DFT results

r2SCAN+rVV10 run on monoclinic ZrO2, space group P21/c, doped with boron (6.25% of cation sites) and containing 1.56% compensating oxygen vacancies, stress-free, Zr30B2O63 SQS supercell, one configuration finished: Z*(B), mean = 2.54 e, Z*(Zr), mean = 5.25 e, Z*(O), mean = -2.58 e